Calculated properties

PBEsol+DMFT run on Fe3Pt (space group Pm-3n), V(Pt)^0, 32-atom cell finished: maximum long-time d-shell magnetic moment in the paramagnetic phase = 2.494 μ_B, highest instantaneous on-site magnetic moment of the d electrons = 2.757 μ_B
PBEsol+DMFT run on CaLaCo4P4 (space group P4/mmm), (101) face, 3.5 Å film finished: maximum long-time d-shell magnetic moment in the paramagnetic phase = 0.739 μ_B, highest instantaneous on-site magnetic moment of the d electrons = 1.518 μ_B, quasiparticle mass enhancement factor m*/mb = 1.874
PBEsol+DMFT run on double perovskite Ca2NiWO6, (010) face, 8.3 Å film finished: maximum long-time d-shell magnetic moment in the paramagnetic phase = 1.867 μ_B, highest instantaneous on-site magnetic moment of the d electrons = 1.910 μ_B
PBEsol+DMFT run on ordered Ta0.5Nb0.5W (space group P4/mmm) finished: maximum long-time d-shell magnetic moment in the paramagnetic phase = 0.049 μ_B, highest instantaneous on-site magnetic moment of the d electrons = 1.702 μ_B, quasiparticle mass enhancement factor m*/mb = 1.016
PBEsol+DMFT run on IrCo5 (space group Cm) finished: maximum long-time d-shell magnetic moment in the paramagnetic phase = 0.731 μ_B, highest instantaneous on-site magnetic moment of the d electrons = 1.617 μ_B, quasiparticle mass enhancement factor m*/mb = 1.961
PBEsol+DMFT run on Cr2AuSe4 (space group Fd-3m) finished: maximum long-time d-shell magnetic moment in the paramagnetic phase = 3.113 μ_B, highest instantaneous on-site magnetic moment of the d electrons = 3.359 μ_B
PBEsol+DMFT run on Ta2Nb4Al7 (space group R-3m) finished: maximum long-time d-shell magnetic moment in the paramagnetic phase = 0.134 μ_B, highest instantaneous on-site magnetic moment of the d electrons = 1.751 μ_B, quasiparticle mass enhancement factor m*/mb = 1.080
PBEsol+DMFT run on Hf3Zr3CoAlIn (space group P-6) finished: maximum long-time d-shell magnetic moment in the paramagnetic phase = 0.091 μ_B, highest instantaneous on-site magnetic moment of the d electrons = 1.446 μ_B, quasiparticle mass enhancement factor m*/mb = 1.024
PBEsol+DMFT run on TiMoN (space group P4/nmm) finished: maximum long-time d-shell magnetic moment in the paramagnetic phase = 0.069 μ_B, highest instantaneous on-site magnetic moment of the d electrons = 1.731 μ_B
PBEsol+DMFT run on La2Nb2O5S2 (space group I4/mmm), N(O) (4-fold site), 10% N finished: maximum long-time d-shell magnetic moment in the paramagnetic phase = 0.289 μ_B, highest instantaneous on-site magnetic moment of the d electrons = 1.490 μ_B
PBEsol+DMFT run on NbCo4Au (space group F-43m) finished: maximum long-time d-shell magnetic moment in the paramagnetic phase = 0.568 μ_B, highest instantaneous on-site magnetic moment of the d electrons = 1.762 μ_B
PBEsol+DMFT run on BaV3O8 (space group P2_1/m) finished: maximum long-time d-shell magnetic moment in the paramagnetic phase = 0.934 μ_B, highest instantaneous on-site magnetic moment of the d electrons = 1.596 μ_B
PBEsol+DMFT run on Ti2Mo2C3 (space group P-1) finished: maximum long-time d-shell magnetic moment in the paramagnetic phase = 0.071 μ_B, highest instantaneous on-site magnetic moment of the d electrons = 1.722 μ_B, quasiparticle mass enhancement factor m*/mb = 1.094
PBEsol+DMFT run on Ba2RuAlO6 (space group Fm-3m), V(O)^0, 30-atom cell (remark: not the ground state) finished: maximum long-time d-shell magnetic moment in the paramagnetic phase = 3.169 μ_B, highest instantaneous on-site magnetic moment of the d electrons = 3.358 μ_B
PBEsol+DMFT run on Zr3O (space group R-3c), Co(Zr), 1 in 24 finished: maximum long-time d-shell magnetic moment in the paramagnetic phase = 1.012 μ_B, highest instantaneous on-site magnetic moment of the d electrons = 1.662 μ_B
PBEsol+DMFT run on IrPt3Ni3 (space group R-3) finished: maximum long-time d-shell magnetic moment in the paramagnetic phase = 0.268 μ_B, highest instantaneous on-site magnetic moment of the d electrons = 1.059 μ_B, quasiparticle mass enhancement factor m*/mb = 1.482
PBEsol+DMFT run on Fe2TlS2 (space group I4/mmm) finished: maximum long-time d-shell magnetic moment in the paramagnetic phase = 0.193 μ_B, highest instantaneous on-site magnetic moment of the d electrons = 1.813 μ_B
PBEsol+DMFT run on Ru5Co (space group R32) finished: maximum long-time d-shell magnetic moment in the paramagnetic phase = 0.297 μ_B, highest instantaneous on-site magnetic moment of the d electrons = 1.574 μ_B
PBEsol+DMFT run on ordered FeCo2In0.75Ga0.25 (space group Pm-3m) finished: maximum long-time d-shell magnetic moment in the paramagnetic phase = 2.709 μ_B, highest instantaneous on-site magnetic moment of the d electrons = 2.871 μ_B
PBEsol+DMFT run on Ta2CoSi2 (space group Immm) finished: maximum long-time d-shell magnetic moment in the paramagnetic phase = 0.150 μ_B, highest instantaneous on-site magnetic moment of the d electrons = 1.353 μ_B, quasiparticle mass enhancement factor m*/mb = 1.174
PBEsol+DMFT run on Pd3Ni7 (space group C2/m) finished: maximum long-time d-shell magnetic moment in the paramagnetic phase = 0.473 μ_B, highest instantaneous on-site magnetic moment of the d electrons = 1.048 μ_B, quasiparticle mass enhancement factor m*/mb = 2.674
PBEsol+DMFT run on Nb3Mo3CoAl (space group R3) finished: maximum long-time d-shell magnetic moment in the paramagnetic phase = 0.599 μ_B, highest instantaneous on-site magnetic moment of the d electrons = 1.776 μ_B
PBEsol+DMFT run on ordered Ta0.5Nb0.5W3 (space group P4/mmm) finished: maximum long-time d-shell magnetic moment in the paramagnetic phase = 0.000 μ_B, highest instantaneous on-site magnetic moment of the d electrons = 1.692 μ_B
PBEsol+DMFT run on MnGa2S2Se2 (space group P1), In(Ga) (site 2 of 2), 1 in 10 finished: maximum long-time d-shell magnetic moment in the paramagnetic phase = 4.786 μ_B, highest instantaneous on-site magnetic moment of the d electrons = 4.809 μ_B